Compound, Space group, Theory, Result
orthorhombic Sn2RhNi, "Pmc2_1, #26", DFT (r2SCAN), Ni 3d partial density of states at the Fermi level per eV per Ni atom 0.37; Rh 4d partial density of states at the Fermi level per eV per Rh atom 0.39; Sn 5s partial density of states at the Fermi level per eV per Sn atom 0.049; Sn 5p partial density of states at the Fermi level per eV per Sn atom 0.27
triclinic C6H20Br2N2O2, "P-1, #2", r2SCAN+rVV10, formation energy per atom -0.41 eV per atom
monoclinic TiMnTe4, "P2/m, #10", r2SCAN+rVV10, modulus of the Mn atomic spin moment with SO coupling 3.69 μB; modulus of the Ti atomic spin moment with SO coupling 0.17 μB; net spin magnetisation including spin-orbit coupling 3.42 μB per formula unit
triclinic Er2(C2O4)(HPO3)2·4H2O, "P-1, #2", DFT (r2SCAN), electron effective mass m_n* (density of states) 11 m_e; CB effective density of states at 300 K 8.6e+20 cm⁻³; energy of the next conduction band above the lowest one 2.48 eV; hole effective mass m_h* 12 m_e; hole density-of-states effective mass 12 m_e; 300 K effective density of valence-band states N_V 9.9e+20 cm⁻³
Ba2PCl, R-3m, r2SCAN+SOC, r2SCAN gap with SOC 1.36 eV
monoclinic CaMoO4 (calcium molybdate), "C2/m, #12", r2SCAN+SOC, spin splitting ΔE_VB 0.00 meV; VB spin-splitting coefficient α 0.00 eV Å; conduction band spin-splitting energy 0.00 meV; spin-splitting coefficient α_CB 0.00 eV Å
cubic YbNaFr2F6, "Fm-3m, #225", DFT (r2SCAN), modulus of the Yb atomic spin moment with SO coupling 0.88 μB; net spin magnetisation including spin-orbit coupling 0.92 μB per formula unit
rhombohedral Pt12Ni6Mn, "R-3, #148", DFT (r2SCAN), mean net atomic charge of Mn from Bader analysis 1.10 e; mean net atomic charge of Ni from Bader analysis 0.45 e; mean net atomic charge of Pt from Bader analysis -0.32 e
Y3Sc2Ru2, C2/m, DFT (r2SCAN), volume per atom 23.9 Å^3/atom
thortveitite-type manganese pyrophosphate, -, r2SCAN+SOC, magnetic anisotropy energy density 0.14 MJ/m³; magnetocrystalline anisotropy energy 0.056 meV per magnetic atom
MgMo2O4, Fd-3m, hybrid DFT (HSE06), theoretical minimum direct energy gap 2.71 eV
rhombohedral GaCo4Mn2Si, "R-3m, #166", DFT (r2SCAN), number of electrons in occupied 4p states per Ga atom 2.7; Ga 4p-band center vs. E_F (occupied states) -3.84 eV; number of electrons in occupied 3p states per Si atom 3.2; Si 3p-band center vs. E_F (occupied states) -4.56 eV